Simulation summary

According to r2SCAN+rVV10, a Cl atom (bonded to In; accepting an H bond from O; one of 3 alike) of intact adsorbed InCl3 on OH-terminated α-cristobalite SiO₂(101) bearing 4.9 single Si–OH groups per square nanometer (coverage = 0.61/nm2) has a Cl–In bond length of 2.35 Å, an accepted H-bond length (H···acceptor, O donor) of 2.25 Å and a height along the surface normal, measured from the adsorbate-free slab's topmost heavy atom of 2.3 Å.

At the r2SCAN+rVV10 level, a Cl atom (bonded to In of the surface) of reacted HCl (split into Cl (on In) and H (on P)) on clean InP(110) surface (coverage = 0.68/nm2) (remark: other products may be lower) shows a Cl(adsorbate)-In(surface) bond distance of 2.42 Å and a height along the surface normal, measured from the adsorbate-free slab's topmost heavy atom of 1.4 Å.

According to r2SCAN+rVV10, a Cl atom (bonded to In) of intact adsorbed InCl3 on bare amorphous InGaZnO4 (coverage 0.86 per nm²) (remark: one small patch, and a learned potential made the glass) has a Cl–In bond length of 2.34 Å and a height along the surface normal, measured from the adsorbate-free slab's topmost heavy atom of 1.2 Å.

According to r2SCAN+rVV10, a Cl atom (bonded to In; one of 3 alike) of gaseous indium trichloride (InCl3) (isolated molecule) has a Cl–In bond length of 2.30 Å.

At the r2SCAN+rVV10 level, a Cl atom (bonded to In) of intact adsorbed InCl3 on bare Si(100), with buckled dimers (p(2×2)) (coverage 0.85 per nm²) (remark: partly dissociated, with a bond stretched by over 18%; at best metastable, as a reacted form is lower) shows a Cl–In bond length of 2.34 Å and a height along the surface normal, measured from the adsorbate-free slab's topmost heavy atom of 4.1 Å.

According to r2SCAN+rVV10, a Cl atom (bonded to In) of intact adsorbed InCl3 on Ru(0001)-(2×2) with 0.25 ML of O in hcp sites (coverage = 0.99/nm2) (remark: partly dissociated, with a bond stretched by over 18%; at best metastable, as a reacted form is lower) has a Cl–In bond length of 2.30 Å and a height along the surface normal, measured from the adsorbate-free slab's topmost heavy atom of 3.4 Å.